Simulation summary

Calculations on trigonal Fe3Co2 (P-3m1, no. 164) (-4.5% equibiaxial strain in (0001)) with BEEF-vdW yield a magnetic moment per atom of 2.2 μ_B/atom.
Calculations on rhombohedral Sc4PtCo2Ga (R-3m, no. 166) with HSE06 yield a magnetic moment per atom of 0.3 μ_B/atom.
With HSE06, we obtain for orthorhombic Mn2Ni4PtPd (Pmmm, no. 47) (+0.75% equibiaxial strain in (001)) a magnetic moment per atom of 1.5 μ_B/atom.
Calculations on Cr4Ge2CN (P-3m1) (spins alternating (11-20) planes) with HSE06 yield a magnetic moment per atom of 0.0 μ_B/atom.
Calculations on rhombohedral EuOH (R-3m, no. 166) with HSE06 yield a magnetic moment per atom of 2.0 μ_B/atom.
With PBEsol, we obtain for orthorhombic UFeS3 (Cmcm, no. 63) a magnetic moment per atom of 0.4 μ_B/atom.
Calculations on tetragonal MnPt9Au2 (P4/mmm, no. 123) (+0.75% equibiaxial strain in (100)) with r2SCAN+SOC yield a magnetic moment per atom of 0.4 μ_B/atom.
Calculations on Fe4Pt3Ni (Pmmm) with r2SCAN+rVV10 yield a magnetic moment per atom of 1.8 μ_B/atom.
Calculations on Ru2Ir3Co (Amm2) (-1% uniaxial strain along [100]) with LDA yield a magnetic moment per atom of 0.1 μ_B/atom.
Calculations on MoPt2Te6 (C2/m) with HSE06 yield a magnetic moment per atom of 0.3 μ_B/atom.
With r2SCAN, we obtain for orthorhombic Ti3Ag3Au (Cmmm, no. 65) (-2.4% equibiaxial strain in (010)) a magnetic moment per atom of 0.1 μ_B/atom.
With LDA, we obtain for L12 FePt3 (under an applied pressure of 10 GPa) (remark: not the ground state) a magnetic moment per atom of 1.0 μ_B/atom. Experiment gives FePt3 (disordered fcc, Fm-3m) at ambient pressure a saturation moment per atom of 1 μB (disordered by cold working, low temperature).